First-principles data

crystal  system  theory  remark  quadrupole coupling constant C_Q of ¹¹⁵In [MHz]
amorphous InGaZnO4 of low density (5.53 g/cm³)  In atom (bonded to 4 O and 1 H; to 5 O without the defect; 1.97 Å from the defect) at an O vacancy holding one H (charge +1; as H on metal; the missing O was bonded to 4 In; nearest metals In at 2.2 Å, In at 2.3 Å, In at 2.5 Å, In at 2.5 Å and Ga at 3.5 Å)  HSE06 on r²SCAN geometries  such values missed their lab check, which had only other elements; a learned potential made the glass  226